DFT results

| formula | space group | functional | C$_{13}$ [GPa] | C$_{33}$ [GPa] | C$_{44}$ [GPa] | Poisson's ratio (Voigt–Reuss–Hill average) | speed of sound (longitudinal, polycrystalline) [km/s] | v$_{t}$ (polycrystal) [km/s] |
|---|---|---|---|---|---|---|---|---|
| PbSi5C6 | P31m | GFN1-xTB (tight binding) | 75.28 | 423.3 | 93.86 | 0.240 | 8.425 | 4.929 |